{"formula": "Mg4Rh2SnSi", "sg": "P-6m2", "xc": "r²SCAN", "avg. Bader vol. (Mg) [Å^3]": 6.7, "avg. Bader vol. (Rh) [Å^3]": 34.0, "avg. Bader vol. (Sn) [Å^3]": 26.2, "avg. Bader vol. (Si) [Å^3]": 23.4}
{"formula": "La2PdSe3", "sg": "Pnma", "xc": "HSE06", "computed band gap [eV]": 0.77}
{"formula": "TiSnTe3", "sg": "Pnma", "xc": "r²SCAN+rVV10", "avg. Bader vol. (Ti) [Å^3]": 11.2, "avg. Bader vol. (Sn) [Å^3]": 27.8, "avg. Bader vol. (Te) [Å^3]": 37.5}
{"formula": "HfZr3Bi4", "sg": "Pmmn", "xc": "r²SCAN+rVV10", "avg. Bader vol. (Hf) [Å^3]": 18.7, "avg. Bader vol. (Zr) [Å^3]": 17.9, "avg. Bader vol. (Bi) [Å^3]": 32.4}
{"formula": "TiMn2Ga4", "sg": "I4/mmm", "xc": "r²SCAN", "absorptive part ε2 of the interband dielectric function averaged from 800 to 2500 nm": 30}
{"formula": "Ni5Pt4", "sg": "I4/mmm", "xc": "r²SCAN", "logarithmic volume derivative of the magnetic moment": 0.87, "bulk modulus B [GPa]": 232}
{"formula": "Cr2NiPd6", "sg": "Fmmm", "xc": "r²SCAN", "⟨q_Bader⟩(Cr) [e]": 0.96, "⟨q_Bader⟩(Ni) [e]": 0.15, "⟨q_Bader⟩(Pd) [e]": -0.35}
{"formula": "Ra2MnCl6", "sg": "P21/c", "xc": "r²SCAN+U+rVV10", "electric field gradient Vzz at Ra [×10²¹ V/m²]": 7.38, "Ra quadrupolar asymmetry parameter ηQ": 0.78, "electric field gradient Vzz at Mn [×10²¹ V/m²]": 2.05, "Mn quadrupolar asymmetry parameter ηQ": 0.62, "Mn quadrupolar coupling constant CQ (absolute value) [MHz]": 16.3, "frequency of the uppermost Mn NQR line [MHz]": 4.61}
{"formula": "Sr2Pd3InGe4", "sg": "P-4m2", "xc": "r²SCAN", "first-neighbor distance r(Pd–Ge) [Å]": 2.50, "first-neighbor distance r(In–Ge) [Å]": 2.71, "first-neighbor distance r(Sr–Ge) [Å]": 3.32}
{"formula": "CsMgSbTe3", "sg": "Cmc21", "xc": "r²SCAN+rVV10", "avg. Bader vol. (Cs) [Å^3]": 40.1, "avg. Bader vol. (Mg) [Å^3]": 7.4, "avg. Bader vol. (Sb) [Å^3]": 25.7, "avg. Bader vol. (Te) [Å^3]": 49.9}
{"formula": "Ag2HgSnTeSe3", "sg": "Cm", "xc": "HSE06", "computed band gap [eV]": 0.28}
{"formula": "Pb3(IO3)2Cl4", "sg": "C2/c", "xc": "r²SCAN", "modulus of rigidity [GPa]": 13.8, "elastic modulus [GPa]": 35.7, "negative ratio of transverse to axial strain": 0.29, "theoretical density [g cm⁻³]": 6.04, "bulk modulus B [GPa]": 28.2, "universal elastic anisotropy (AU)": 0.44}